Computed values

PBEsol+D3(BJ) gives trigonal ordered Mg0.5Cd0.5S0.5Te0.5 (#156) (remark: without LO-TO splitting) a highest phonon wavenumber at q = 0 (without LO–TO splitting) of 362 1/cm.